Calculated properties

A Si atom (in SiH3; bonded to 3 H, and to N of the surface) of reacted SiH4 (split into SiH3 (on N) and H (on Al)) on bare AlN(10-10) (coverage 1.08 per nm²) was studied in PBEsol ΔSCF on r2SCAN+rVV10 geometries (remark: not checked against measurements; other products may be lower), where its silicon 2p3/2 core-electron binding energy shift (ΔCEBE) from Si bonded to 4 H in gaseous SiH4 equals -0.88 eV. A Si atom (in C2H6O2Si; bonded to 2 O, and to O of the surface) of the adsorbed product of the step O-Si(nPr)(OMe)2* + H → O-Si(OMe)2* + C3H8 (earlier: Si(nPr)(OMe)3 binds at O-H and loses OMe as MeOH) on α-cristobalite SiO2(101) surface with 4.9 single silanol groups per nm² (adsorbate coverage of 0.61 per nm²) was studied in PBEsol ΔSCF on r2SCAN+rVV10 geometries (remark: not checked against measurements; the product may have lower forms), where its core-level Si 2p3/2 binding-energy shift (relative to Si bonded to 3 O and C in gaseous Si(nPr)(OMe)3) equals 1.14 eV.